Simulation summary

Formula  Method  Remark  Result
gas-phase reaction AlMe3 + H2S → AlMe2(SH) + CH4  CCSD(T)//PBE0-D3(BJ)  not checked against measurements; the barrier from the reactants' complex may be much higher  one-step enthalpic barrier at 298 K, measured from the isolated reactants 23.0 kJ mol⁻¹
gas-phase reaction Ti(nPr)(OMe)3 → TiH(OMe)3 + propene  CCSD(T)//PBE0-D3(BJ)  not checked against measurements  Δ‡H at 298 K (one step) 141.9 kJ mol⁻¹